According to r2SCAN, AlCu5NiKAs2 (R3m) has an area-weighted mean surface energy from the Wulff construction of 0.79 J m-2, a fraction of the Wulff shape covered by the predominant {hkl} family of 42 %, an equilibrium morphology flatness of 1.71, an equilibrium crystal shape (ECS) elongation of 1, a Wulff shape sphericity Ψ of 0.87 and a 5 nm particle formation energy of -0.171 eV/atom.

At the r2SCAN level, Na2SrGeSb2P6O24 (C2/c) shows an area-weighted mean surface energy from the Wulff construction of 0.74 J m-2, an equilibrium morphology flatness of 2.07, an equilibrium crystal shape (ECS) elongation of 1.21 and a 5 nm particle formation energy of -2.177 eV/atom.

According to r2SCAN+rVV10, GaZn3NaS5 (P213) has an area-weighted mean surface energy from the Wulff construction of 0.52 J m-2, a fraction of the Wulff shape covered by the predominant {hkl} family of 100 %, an equilibrium morphology flatness of 1, an equilibrium crystal shape (ECS) elongation of 1, a Wulff shape sphericity Ψ of 0.90 and a 5 nm particle formation energy of -0.901 eV/atom.

At the r2SCAN+rVV10 level, hafnon (hafnium(IV) silicate) shows an area-weighted mean surface energy from the Wulff construction of 1.65 J m-2, a fraction of the Wulff shape covered by the predominant {hkl} family of 50 %, an equilibrium morphology flatness of 1, an equilibrium crystal shape (ECS) elongation of 1.38, a Wulff shape sphericity Ψ of 0.90 and a 5 nm particle formation energy of -3.363 eV/atom.